Crystal, Space group, measured, Functional, Result
MgAl2Se4, R-3m, -, r²SCAN+rVV10, density 3.90 g/cm³; energy above competing phases 23 meV/atom; cohesive energy 4.00 eV/atom
Mn5Fe5Si6, "Amm2, No. 38", -, r²SCAN, density 6.24 g/cm³; energy above competing phases 10 meV/atom; cohesive energy 4.56 eV/atom; states at Fermi level 0.55 per eV per atom
NaCr4Tc(CO)20(C2HNF2)3(CN)F2, P1, -, r²SCAN+rVV10, density 2.17 g/cm³; cohesive energy 5.45 eV/atom
BaCeO3 (barium cerium oxide), "Pnma, No. 62", "density = 6.355 g/cm³ (perovskite type, X-ray cell volume)", r²SCAN, density 6.30 g/cm³; cohesive energy 6.33 eV/atom
RbKCuP, "P21/m, No. 11", -, r²SCAN+rVV10, density 3.39 g/cm³; energy above competing phases 0 meV/atom; cohesive energy 2.77 eV/atom
YPt4Ge3, "P4/mmm, No. 123", -, GGA-PBEsol, density 12.88 g/cm³; energy above competing phases 120 meV/atom; states at Fermi level 0.48 per eV per atom
Li2TiN2, P-3m1, -, r²SCAN, density 3.41 g/cm³; energy above competing phases 22 meV/atom; cohesive energy 4.71 eV/atom
LiTiV2F15, "R3c, No. 161", -, r²SCAN+U+rVV10, density 3.21 g/cm³; energy above competing phases 38 meV/atom
KNb8O14, "P63/mmc, No. 194", -, r²SCAN, density 5.54 g/cm³; energy above competing phases 112 meV/atom; cohesive energy 6.56 eV/atom; states at Fermi level 0.22 per eV per atom
ZnSc2Se4, "Pnma, No. 62", -, r²SCAN+rVV10, density 4.76 g/cm³; energy above competing phases 35 meV/atom; cohesive energy 4.60 eV/atom
Ca2NiCu2, "Immm, No. 71", -, r²SCAN, density 4.62 g/cm³; energy above competing phases 28 meV/atom; cohesive energy 3.41 eV/atom; states at Fermi level 0.51 per eV per atom
HgAl2Te4, "I-42m, No. 121", "HgAl2Te4 (defect chalcopyrite, I-4): density = 5.81 g/cm³ (structure assignment uncertain)", r²SCAN, density 5.56 g/cm³; energy above competing phases 13 meV/atom; cohesive energy 2.85 eV/atom
beta′-diarsenic tritelluride, -, As2Te3 (C2/m): density = 6 g/cm³ (300 K), r²SCAN+D4, density 6.11 g/cm³; energy above competing phases 17 meV/atom
Mg3PN, "Pnma, No. 62", -, r²SCAN, density 2.72 g/cm³; energy above competing phases -21 meV/atom; cohesive energy 3.55 eV/atom
Zr16InC8Te7, "P-6m2, No. 187", -, r²SCAN, density 7.30 g/cm³; energy above competing phases 24 meV/atom; cohesive energy 6.32 eV/atom; states at Fermi level 0.24 per eV per atom
AlTi15O32, P-4m2, -, r²SCAN+U, density 3.82 g/cm³; energy above competing phases 32 meV/atom; states at Fermi level 0.10 per eV per atom